Calculated properties

diamond (carbon), carbon–boron defect pair (C_i–B_C), charge 0, spin 1/2, about Cs symmetry, nucleus: C with 4 C at 1.49 to 1.55 Å, 3.41 Å from the atom with the most spin, mean of 2 alike
functional: HSE06
carbon-13 contact hyperfine coupling: 13.9 MHz
axial component b of the carbon-13 hyperfine tensor (A∥ = a + 2b): 1.61 MHz
∫(ρ↑ − ρ↓) dV over the atom's Voronoi cell: 0.011 electrons
integrated s spin density inside the atomic PAW sphere: 0.002 electrons
PAW-sphere p spin population of the atom: 0.006 electrons

4H-silicon carbide (P6_3mc), scandium-for-silicon substitution (ScSi), 4H polytype, charge 0, spin 1/2, on the quasi-cubic site of Si, about Cs symmetry, nucleus: C with 3 Si at 1.86 to 1.88 Å and 1 Sc at 2.16 Å, with the most spin
functional: r2SCAN on HSE06 geometries
remark: in a test radical the isotropic part was over 25% off the all-electron value
carbon-13 contact hyperfine coupling: 78.2 MHz
axial component b of the carbon-13 hyperfine tensor (A∥ = a + 2b): 46.4 MHz